Simulation summary

Crystal  System  Functional  Remark  Initial-state O 1s core-level binding energy shift relative to the O average in the defect-free film [eV]  O 1s binding energy shift in the initial-state approximation, relative to the same atom without the defect [eV]
amorphous InGaZnO$_{4}$  O atom (bonded to 1 In and 3 Zn; to 2 In and 1 Zn without the defect; 3.42 Å from the defect) at interstitial H (charge -1; as a hydroxyl; nearest metals Ga at 2.5 Å, Zn at 2.7 Å, In at 3.0 Å, In at 3.2 Å and Zn at 3.6 Å)  r²SCAN  not checked against measurements; a learned potential made the glass; metals trap two of the electrons, and in HSE06 such forms are almost never as stable as charge +1; includes a lasting rearrangement of the glass; without the cell's charged background, about 0.2 eV higher per unit of positive charge; with the core hole its sign may differ  -0.28  -0.04